Task: estimate the r2SCAN+rVV10 result for TcIn17Se27 [No. 1].
Answer: atomic volume 26.1 Å3/atom

Q: What does r2SCAN+U give for Ir8ZnCu8Sr15O48 [No. 1]?
A: The mass density is 7.07 g/cm^3 and the E_hull (compound itself excluded from the hull) is 23 meV/atom.

Q: What does r2SCAN+rVV10 give for RbAlH2 [Cmcm]?
A: The mass density is 2.28 g/cm^3, the E_hull (compound itself excluded from the hull) is 7 meV/atom and the cohesive energy per atom is 2.57 eV/atom.

Task: estimate the r2SCAN0 result for Ba24Si7O36(PO4) [I-4m2].
Answer: ΔHf -3.14 eV/atom